Calculated properties

| Crystal | Space group | System | Functional | Remark | Result |
|---|---|---|---|---|---|
| TaInS2 (tantalum indium sulfide) | P-6m2 | - | PBE | - | lattice constant a 3.326 Å; lattice constant c 8.948 Å; density 6.972 g/cm³; mean distance to the nearest neighbour 2.585 Å; shortest distance between two atoms 2.478 Å |
| PbHCl | P6_3/mmc | (11-20) face, 5.9 Å film | PBEsol | - | surface energy 0.22 J/m² |
| sinoite (disilicon dinitride oxide) | - | H_i^{0}, 40-atom cell, from the pure elements | r2SCAN | - | defect formation energy 2.44 eV |
| ordered Hf0.75Zr0.25S2 | P-3m1 | H_i^{0}, 36-atom cell | r2SCAN | doubtful | net spin moment of the cell 0.462 μB; largest spin moment on one atom 0.064 μB |
| C14 Laves phase Fe2Ti | P6_3/mmc | (10-10) face, 11.9 Å film | EAM (force field) | - | surface energy 1.94 J/m² |
| ZnSiN2 (zinc silicon nitride) | R3m | (11-20) face, 9.2 Å film | PBEsol | - | surface energy 1.19 J/m² |
| GeSiN2O | Cm | neutral Ge vacancy, under -1.5% of biaxial strain in the (001) plane (on the ordered crystal's own axes), 35-atom cell, from the pure elements | SevenNet-l3i5 (machine-learned potential) | - | defect formation energy 9.55 eV |
| tetragonal tungsten silicide | I4/mmm | Si_W^{0}, 27-atom cell | PBEsol | - | density of states within about 0.4 eV of the Fermi level 0.231 states/eV per atom |